Calculated properties

[ωB97M-V/SMD//B3LYP-D4 with no outer waters] [ReO₄]− in water, tetrahedral configuration, multiplicity 1: intrinsic atomic orbital charge on Re = 2.22 e, mean intrinsic atomic orbital charge per oxo ligand = -0.81 e
[PBE0-D3(BJ)/SMD//B3LYP-D4] Si–Ge oxidation by ClO⁻(aq) in SiGe modeled as the Si(GeH₃)(OH)₂-GeH₃ cluster, multistep oxidation in 1 M etchant with 3 extra explicit solvent waters (remark: this method missed its lab check; ωB97M-V's barriers for Ge and SiGe are far above those from measured etch rates): Gibbs energy barrier at 25 °C (largest rise from the reactants or any minimum reached first) = 45.0 kJ/mol, log10 of the Eyring rate per bond in s⁻¹ (25 °C, 1 mol/L of etchant) = 4.9
[transition-state theory on r²SCAN+rVV10] clean C54-TiSi₂(001), reaction Hf(NMe2)4 → C8H23HfN4* + H* (by C-H scission; Hf(NMe2)4 = tetrakis(dimethylamido)hafnium) at a full inhibitor layer of butanal (bound by butanal → C4H7O* + H*; 3.8 per nm²), less one molecule per cell,, 10 Pa gas pressure, 1.57 nm² cell (remark: not checked against measurements; a product has no bond to the surface, and might desorb; the inhibitors move aside, over an unknown barrier; the slab has a lower form; with estimated vibrations): log10 of the reverse rate constant in s⁻¹ (250 °C) = 10.5
[PBE0-D3(BJ)//ωB97X-D3(BJ)] the gas-phase dissociative electron attachment e⁻ + IF2 → IF⁻ + F (remark: not checked against measurements): thermochemical threshold energy at 0 K = -0.09 eV
[PBE0-D3(BJ)//ωB97X-D3(BJ)] dissociative ionization of gas-phase FeF₂ by electron impact to give FeF⁺ + F + 2e⁻ (remark: not checked against measurements): thermochemical threshold energy at 0 K = 13.84 eV
[RPBE on r²SCAN geometries] C1 W1 (P6̄m2, no. 187), 1/3[112̄0](0001) slip (remark: not checked against measurements): unstable stacking fault energy (also relaxed sideways) = 2685 mJ/m²
[r²SCAN+rVV10] vanadium on Mo's site beside a vacancy of S in free-standing monolayer 2H-MoS₂ (remark: not checked against measurements): formation energy when neutral (from bcc V, bcc Mo and α-S) = 2.86 eV
[r²SCAN+rVV10] Cu₂O(100) with bridging OH at an areal density of 5.6/nm², standing in for copper's native oxide, reaction O-H* + SiMe2(NMe2)2 → O-SiMe2(NMe2)* + HNMe2 (SiMe2(NMe2)2 = bis(dimethylamino)dimethylsilane), 1.43 nm² supercell: length of the new Si-O bond in the product = 1.65 Å
[PBEsol ΔSCF on r²SCAN+rVV10 geometries] (101) surface of α-cristobalite SiO₂ with a single-silanol density of 4.9 nm⁻², C atom (in C3H8AlO2; bonded to 3 H and C; one of 2 alike) of the adsorbed product of the step O-AlMe(OiPr)* + H2O → O-Al(OH)(OiPr)* + CH4 (earlier: AlMe2(OiPr) monomer binds at O-H and loses Me as CH4), 0.61 nm⁻² coverage (remark: its lab check passed, but had no case like this; the product may have lower forms): core-level C 1s binding energy (from the vacuum level of the adsorbate-free surface, calibrated to one measured line) = 290.07 eV
[ωB97X-D3(BJ)] gaseous YF3⁻, doublet, anion of: yttrium trifluoride: harmonic wavenumber (mode 1 of 6 in ascending order) = 132 cm-1, harmonic wavenumber (mode 2 of 6 in ascending order) = 137 cm-1, harmonic wavenumber (mode 3 of 6 in ascending order) = 139 cm-1, harmonic wavenumber (mode 4 of 6 in ascending order) = 509 cm-1, harmonic wavenumber (mode 5 of 6 in ascending order) = 510 cm-1, harmonic wavenumber (mode 6 of 6 in ascending order) = 517 cm-1
[r²SCAN + Boltzmann transport with a constant mean free path] Ba1 Sn5 (P6/mmm, no. 191), relaxed using the r2SCAN functional (remark: this method missed its lab check; the bands' parts of the mean Hall coefficient nearly cancel, so unequal scattering could change even its sign; so anisotropic that a polycrystal's value can lie far from the mean): ordinary weak-field Hall coefficient at 295 K (negative if electron-like) (field along a) = 1.13 ×10⁻¹⁰ m³/C, ordinary weak-field Hall coefficient at 295 K (negative if electron-like) (field along c) = -0.129 ×10⁻¹⁰ m³/C, ordinary weak-field Hall coefficient at 295 K (negative if electron-like) (averaged over directions) = 0.708 ×10⁻¹⁰ m³/C
[HSE06 on r²SCAN geometries] amorphous mixed oxide of indium, gallium and zinc in the atomic proportions 4:2:3, O atom (bonded to 1 In, 1 Ga and 2 Zn; 3.99 Å from the defect) at an O vacancy holding one H (charge -1; as H on metal; the missing O was bonded to 3 In and 1 Zn; nearest metals In at 2.2 Å, In at 2.2 Å, Zn at 2.3 Å, In at 2.3 Å and Ga at 3.2 Å) (remark: such values missed their lab check; a learned potential made the glass; it may ionize in a larger cell; metals trap two of the electrons, and in HSE06 such forms are almost never as stable as charge +1): quadrupole coupling C_Q of ¹⁷O = 3.68 MHz
[TASK] near-interfacial V_O defect with one N atom added, a-SiO₂ on a-InGaZnO₄, model #2, 0.5 angstroms inside the InGaZnO₄ (amorphous) from interface 2 (remark: one site in one model; shallow levels aren't counted; includes a wider rearrangement of the stack): stable charge with the Fermi level at the VBM of amorphous InGaZnO4 = 2 e, stable charge with the Fermi level at the CBM of amorphous InGaZnO4 = -1 e
[RPBE at r²SCAN's lattice] diamond cubic Si (Fd-3m), C on Si's site next to interstitial Ni, charge 0, Cs symmetry, local vibrational mode: the 3rd highest of 3 found about its light atoms (remark: further local modes may be missing): harmonic wavenumber (64-site cell, one k-point) = 585 cm-1
[r²SCAN-D4//PBE0-D3(BJ)] gas-phase reaction TaH5 + HF → TaH4F + H2 (remark: not checked against measurements; the reactants first form a complex; the barrier from the reactants' complex may be much higher): activation enthalpy at 298 K (one step, from separated reactants) = -56.2 kJ/mol
[r2SCAN meta-GGA] amorphous indium zinc oxide (1:1 In:Zn) with one O replaced by N, local environment of the original O: three Zn–O bonds (1.93, 1.95, 2.18 Å), one In–O bond (2.05 Å) (remark: a learned potential made the glass; not checked against measurements, and a related check on crystals missed; a single hole may be bound too weakly; one site in one model): transition level below conduction band (+1/0) = 0.48 eV, transition level above valence band (+1/0) = 0.41 eV
[GGA-PBEsol] hydroxylated α-Al₂O₃(0001) (15.3 bridging OH/nm²), band of the O-H stretch of hydrogen-bonded OH bonded to two Al (one mode per cell) at the reacting site before the step O-H* + MoF6 → O-MoF5* + HF, cell area 1.4 nm²: mean length of the stretching bonds = 0.989 Å
[PBE0-D3(BJ)//ωB97X-D3(BJ)] the gas-phase dissociation MoCpH(CO)3 → MoCpH(CO)2 + CO (remark: not checked against measurements; a ground state's spin is unsure): bond dissociation energy at 0 K = 2.36 eV
[rev-vdW-DF2//r²SCAN+rVV10] adsorbate-free m-HfO₂(001), etch step *Hf + *OH + HF(g) → *Hf-F + H2O(g) (HF turning OH into H2O; once the site has reacted with 1 HF), 1.06 nm² surface cell (remark: not checked against measurements; the surface is metastable, as it has a lower form): adsorption energy before reaction (negative if bound) = -0.68 eV, reaction energy (from the separated reactants to the separated products) = 1.01 eV, reaction energy (from the separated reactants to the separated products, at the best site found) = -0.09 eV, reaction energy (from the separated reactants to the adsorbed products, before desorption) = -0.69 eV
[HSE06 (partly with r²SCAN force constants) + T-matrix and Boltzmann transport] 2H-AlN, C_Al center, q = -1, C relaxed off-site, no electron–phonon scattering, defect density 1e20 cm⁻³ (remark: the same calculation in r2SCAN missed its lab check on dopants that give free carriers): mean phonon-defect scattering rate from the mass change alone (2 THz) = 0.034 ns⁻¹, mean phonon-defect scattering rate from the mass change alone (3 THz) = 0.17 ns⁻¹, mean phonon-defect scattering rate from the mass change alone (4 THz) = 0.52 ns⁻¹, mean phonon-defect scattering rate from the mass change alone (6 THz) = 2.7 ns⁻¹, mean phonon-defect scattering rate from the mass change alone (8 THz) = 16 ns⁻¹, mean phonon-defect scattering rate from the mass change alone (12 THz) = 57 ns⁻¹
[transition-state theory on ωB97M-V//PBE0-D3(BJ) with Lindemann falloff] gas-phase reaction Al(CH3CH(CH2)CH3)2(EtCp) → AlH(CH3CH(CH2)CH3)(EtCp) + CH3C(CH2)CH3 (remark: this method missed its lab check on main-group rates): log10 of the rate constant in s⁻¹ (300 °C, in 100 Pa of N2) = 0.0
[ωB97M-V/SMD//B3LYP-D4 with no outer waters] aqueous [Co(NH3)5(H2O)]²⁺, octahedral, quartet: intrinsic atomic orbital charge on Co = 1.37 e, mean intrinsic atomic orbital charge per ammonia ligand = 0.11 e, intrinsic atomic orbital charge on the water ligand = 0.07 e, intrinsic atomic orbital charge on the most positive H = 0.425 e, spin population on Co = 2.77
[optB88-vdW//r²SCAN+rVV10] pristine Ru(0001), reaction CoCp2 → C10H9Co* + H* (by C-H scission; CoCp2 = bis(cyclopentadienyl)cobalt), 1.01 nm² supercell (remark: not checked against measurements): reaction energy (from the separated reactants to the adsorbed products) = -2.18 eV
[HSE06 hybrid DFT] orthorhombic Hf₀.₅Zr₀.₅O₂(100) film on an amorphous SiO₂ substrate, O atom (bonded to 2 Hf at 2.03 to 2.17 Å and 1 Zr at 2.16 Å; 5.7 Å into the orthorhombic Hf0.5Zr0.5O2 from the interface) in a stack (remark: one small model of the interface; the alloy is an ordered stand-in): intrinsic-atomic-orbital (IAO) charge of O (ground state) = -0.80 e